Calculated properties

the reaction MoO2Cl2* → MoOCl2* + O* on Mo(110) precovered with 3.6 CH3 per nm², 1.12 nm² cell by r²SCAN+rVV10//rev-vdW-DF2 (remark: the same calculation in rev-vdW-DF2 missed its lab check on clean surfaces' barriers) → reaction barrier measured from the adsorbed reactant 0.15 eV
amorphous SiO$_2$ with 1.4 free OH groups per square nanometre, ligand transfer O* + GeF4 → O-GeF3* + F*, which hands F to a top Si atom (originally bonded to 4 O), 1.45 nm² surface cell by transition-state theory on ωB97M-V//r²SCAN+rVV10 with a CCSD(T) cluster correction (remark: not checked against measurements; a higher saddle may lie on the way; one patch of a glass that a learned potential made; the saddle covers only a later part of the step; the site is in a strained three-membered ring; the surface is metastable, as it has a lower form) → log10 of the rate per empty site in s⁻¹ for gas-phase reactant at 1 Torr crossing the barrier at 150 °C -1.7, log10 of the rate per empty site in s⁻¹ for gas-phase reactant at 1 Torr crossing the barrier at 250 °C -1.3, log10 of the rate per empty site in s⁻¹ for gas-phase reactant at 1 Torr crossing the barrier at 350 °C -0.9, log10(k/s⁻¹) from the adsorbed state at 150 °C 4.5, log10(k/s⁻¹) from the adsorbed state at 250 °C 6.0, log10(k/s⁻¹) from the adsorbed state at 350 °C 7.0
ferroelectric Pca2_1 ZrO$_2$(111) film sandwiched between Ru(0001) electrodes under short-circuit conditions, 6 cation planes thick, hcp Ru strained to fit the film, abrupt single-domain model, polarization counted from cubic fluorite, with 1/2 O removed and 1/2 N added for each outermost cation at its top interface, polarized toward the top interface, at the interface that the polarization points away from by r²SCAN+rVV10 (remark: not checked against measurements) → height of the first electrode layer above the film's outermost cations 2.87 Å, out-of-plane buckling of the electrode's atomic layer adjacent to the film 0.14 Å, QTAIM charge per unit area on the closer half of the electrode 1.23 e/nm², mean Bader charge q$_{Bader}$ of the film's outermost O -1.25 e, maximum protrusion of film oxygen beyond the film's outermost cations 0.95 Å
Si–H bond-breaking reaction of silicon with HF in aqueous media (cluster model: SiH(SiH$_3$)$_2$–H), with 2 extra explicit water molecules and 1 M etchant, via a direct route with no adduct, other than the lowest route identified by ωB97M-V/C-PCM//B3LYP-D4 (remark: this method missed its lab check) → maximum Gibbs energy rise from the reactants or any minimum to a later transition state at 25 °C 140.4 kJ/mol
Aurivillius-phase strontium bismuth tantalate [Cmc2$_1$, No. 36], W$_{Sr}$ by HSE06 (remark: a further charge may be stable) → upper limit of the stable charge-state range 4 e, lowest stable charge state 0.00 e
α-arsenic triselenide, Cr$_{As}$, at the 4e position coordinated by 3 Se atoms, mean bond length 2.42 Å, optimal growth conditions for incorporation, with Cr and As chemical potentials of -1.8 and 0 eV referenced to the pure elements by r²SCAN+rVV10 with HSE06 band edges (remark: not checked against measurements) → formation energy in the +1 charge state with the Fermi level at the valence band maximum 1.21 eV, formation energy in the 0 charge state with the Fermi level at the valence band maximum 1.37 eV, formation energy in the -1 charge state with the Fermi level at the valence band maximum 2.78 eV, formation energy in the -2 charge state with the Fermi level at the valence band maximum 4.87 eV, formation energy (E$_F$ = E$_g$/2) 1.37 eV
zincite (zinc oxide), S$_{O}$-v$_{Zn}$ associate, charge +1, spin 1/2, about C1 symmetry, nucleus: O with 4 Zn at 1.92 to 1.99 Å, 3.15 Å from the atom with the most spin by HSE06 → ¹⁷O principal hyperfine coupling constant (smallest in magnitude) -2.80 MHz, intermediate-magnitude principal value of the ¹⁷O hyperfine tensor -3.00 MHz, principal component of A(¹⁷O) with the largest absolute value -13.5 MHz, A$_{iso}$^core(¹⁷O) 2.79 MHz
α-Ga$_2$O$_3$ (R-3c) with a 6.25% Ge fraction on the Ga sublattice (2.6×10²¹ cm⁻³), neutral dopants in a periodic supercell, undoped r2SCAN lattice parameters, without SOC by LAK on r²SCAN geometries (remark: the same calculation in HSE06 missed its lab check) → electron optical mass parallel to c for the rigid-band host at equal carrier concentration 0.559 mₑ, rigid-band optical mass m*$_{opt}$ perpendicular to c of the undoped crystal at matched electron density 0.521 mₑ
C [Fd-3m], Se on C's site, charge -1, spin 1/2, about Cs symmetry, nucleus: C with 4 C at 1.53 to 1.57 Å, 3.07 Å from the atom with the most spin, mean of 2 alike by r²SCAN on HSE06 geometries (remark: this charge is never the stable one; probably depends on the cell's size; in a test radical the isotropic part was over 25% off the all-electron value) → A$_{iso}$(¹³C) 31.0 MHz, anisotropic ¹³C HFC A$_{aniso}$ (A∥ = A$_{iso}$ + 2A_aniso) 0.90 MHz
A-type lanthanum oxide, Sn$_{La}$, spin magnetic moments of 1 and 0 μB in charge states 0 and -1, respectively by DD-r²SCAN (remark: one charge is never the lowest (negative U); the host also self-traps holes; such values missed their lab check) → classical (Franck-Condon) emission energy for radiative hole capture at charge -1 1.93 eV, Franck-Condon photoionization energy for hole release from charge 0 4.56 eV
hydroxylated m-ZrO$_2$(-111) at a bridging OH coverage of 4.5 nm⁻², surface O atom (bonded to H and Zr, and to Ta of the adsorbate; donating an H bond to O; 0.9 Å above the adsorbate-free surface's top heavy atom) beside reacted Ta(NMe2)5 (turned into C10H31N5Ta (with H from the slab, on O)), coverage = 0.75/nm2 by PBEsol ΔSCF on r²SCAN+rVV10 geometries (remark: its lab check passed, but had no case like this; other products may be lower) → E$_B$(O 1s) (adsorbate-free surface E$_{vac}$ = 0, calibrated to one experimental line) 535.74 eV, oxygen 1s core-electron binding energy shift (ΔCEBE) from the same level in the substrate 0.91 eV
initially bare Al(110), then modified (added F: 6.7 per nm²), recoil ejection of AlF from the surface, kick along the outward normal to the group AlF as a whole, which has 4 Al-F bonds to the surface and whose Al lies 1.64 Å below the highest atom, 0.90 nm² cell at 0 K, one trajectory after a recoil of 8.25 eV by r²SCAN molecular dynamics → net potential-energy increase ΔE$_p$ after 9.04 fs 1.40 eV, net potential-energy increase ΔE$_p$ after 21.25 fs 4.53 eV, net potential-energy increase ΔE$_p$ after 37.35 fs 5.71 eV, net potential-energy increase ΔE$_p$ after 63.5 fs 5.29 eV, net potential-energy increase ΔE$_p$ after 92.76 fs 5.36 eV
Ge$_4$SeS$_3$ [P-1, No. 2], Ga$_{Ge}$, atomically ordered alloy, substitution at the 2i Wyckoff site, 3 neighbouring S atoms, average site–S distance 2.44 Å by HSE06 (remark: a charge may not be stable; not checked against measurements) → PL band width W(300 K) for electron capture by the 0 state 0.38 eV
reaction Si3H8* → SiH3SiHSiH3* + H* on Si-terminated MnP-type RhSi(011) (axes b < a < c) precovered with 4.4 PF3 per nm², surface cell area 1.58 nm² by rev-vdW-DF2 (remark: not checked against measurements; it may split as it lands; an adsorbed state may be short-lived) → energy of reaction with all species adsorbed separately 0.15 eV
inward diffusion of H at the Si-terminated hexagonal MoSi2(10-11) surface, the most weakly bound atom of an adsorbed layer of 9.8 H atoms/nm² (7 per cell), with the others left on the surface, from its most stable site on the surface to that up to 2.15 Å deep by RPBE on rescaled rev-vdW-DF2 geometries (remark: not checked against measurements) → overall activation barrier E$_a$ (not ZPE-corrected) 1.31 eV
H/Si(111) (1 ML, on-top sites), ordered monolayer of the alkene C8H3F5 (Si-H* + R-CH=CH2 → Si-CH2CH2R*, R = pentafluorophenyl) by BEEF-vdW on rev-vdW-DF2 geometries (remark: not checked against measurements; a small difference, which magnifies errors) → grafting energy per additional molecule between grafting densities of 2.61 and 3.13 nm⁻² (negative = favourable) -1.7 eV, grafting energy per additional molecule between grafting densities of 3.13 and 3.91 nm⁻² (negative = favourable) -2.1 eV
baddeleyite-type hafnium oxide, Lu$_{Hf}$, 0 charge state, S = 1/2, symmetry close to C1 by DD-PBE0 on HSE06 geometries (remark: a lower, rearranged state exists) → summed spin population Σρ(Hf) -0.03 electrons, summed spin population Σρ(Lu) 0.00 electrons, summed spin population Σρ(O) 1.03 electrons
gas-phase silylation Rh(EtCp)(cod) + SiH4 → Rh(SiH3)(cod) + EtCpH, EtCpH: 1-ethylcyclopentadiene, cod: 1,5-cyclooctadiene by r²SCAN-D4//ωB97X-D3(BJ) (remark: not checked against measurements; part of the path wasn't followed, so the barrier may be higher; a lower saddle may exist) → 298 K enthalpy of the transition structure for elementary step 2 of 2 on the singlet PES relative to infinitely separated reactants 116.9 kJ/mol
pristine (0001) facet of Co, ordered monolayer of the carboxylic acid C19H38O2 (R-COOH → RCOO* + ½ H2, R = octadecyl), 5.44 molecules/nm², 2 per cell by rev-vdW-DF2 (remark: not checked against measurements; uncertain by about 0.2 μB) → coating-induced spin moment change of the ferromagnetic slab 0.0 μB per molecule
Zn_Hf defect near the interface between amorphous HfO$_2$ and the amorphous In$_3$GaZn$_2$O$_8$ beneath it, d = 0.1 Å from interface 1 into a-In$_3$GaZn$_2$O$_8$, local coordination 6 × O by HSE06 (remark: one site in one model; a metastable level; the glass itself may hold the carrier; involves a charge at which the stack's own anions bond to each other; this method missed its lab check) → (0/-1) charge transition level above the a-In$_3$GaZn$_2$O$_8$ VBM 1.83 eV, CTL (0/-1) depth below the a-In$_3$GaZn$_2$O$_8$ CBM 0.43 eV, (0/-1) charge transition level above the a-HfO$_2$ VBM 2.25 eV, CTL (0/-1) depth below the a-HfO$_2$ CBM 3.31 eV
wurtzite gallium nitride, Cd$_{Ga}$-Mn$_{Ga}$ associate, charge -1, spin 2, about Cs symmetry, nucleus: Ga with 4 N at 1.95 Å, 3.18 Å from the atom with the most spin, mean of 2 alike by PBEsol on HSE06 geometries (remark: the isotropic part lacks core polarization) → A$_{iso}$(⁶⁹Ga) 13.8 MHz, Ga-69 dipolar hyperfine constant A$_{dip}$ (A∥ = A$_{iso}$ + 2A_dip) 0.76 MHz
initially unpassivated GaAs(110) with hydrogen adsorbed to an areal density of 3.0 atoms/nm², 1.35 nm² surface cell by r²SCAN+rVV10 (remark: from a provisional projection) → avg. ICOHP (Ga–As back bonds, intact), before modification, surface Ga binding 1 added H -5.45 eV, mean ICOHP of the intact Ga–As back bonds after modification, for surface Ga bonded to 1 added H -4.74 eV
bare Cu2O(111), etch step *Cu + *OH + HCl(g) → *Cu-Cl + H2O(g) (HCl turning OH into H2O; once the site has reacted with 1 HCl), 1.24 nm² cell by r²SCAN+rVV10 (remark: other bonds change too; the surface is metastable, as it has a lower form) → vibrational zero-point correction to ΔE$_{ads}$ of the unreacted molecule 0.02 eV, ΔE$_{ZPE}$ (separated reactants → separated products) 0.02 eV
the gas-phase insertion Ti(CH3)2Cp2 + SiCl2 → Ti(SiCl2CH3)(CH3)Cp2 by ωB97X-D3(BJ) → ΔS‡(298 K, 1 bar) relative to separated reactants on the singlet surface -174.7 J/(mol K), ZPE correction to the singlet barrier height measured from the isolated reactants 2.7 kJ/mol